1. hexagonal GaN, complex of zinc at the gallium position and a nitrogen vacancy defect, charge +2, atom: N with 3 Ga at 1.90 to 1.94 Å and 1 Zn at 1.94 Å, 1.9 Å from the defect: PBEsol ΔSCF on r²SCAN geometries (remark: such values missed their lab check) core-level N 1s binding-energy shift (relative to the perfect crystal) 0.42 eV
2. dried a-SiO2 with strained, exposed Si atoms and 1.4 free OH groups per nm², N atom (in C2H6N; bonded to 2 C, and to Si of the surface) of reacted Mo(NMe2)4 (split into C6H18MoN3 (on O) and C2H6N (on Si)), adsorption density 0.69 nm⁻²: HSE06 ΔSCF on r²SCAN+rVV10 geometries (remark: not checked against measurements; one small patch, and a learned potential made the glass; the surface is metastable, as it has a lower form; other products may be lower) core-level N 1s binding-energy shift (relative to N bonded to 2 C and Mo in gaseous Mo(NMe2)4) 1.01 eV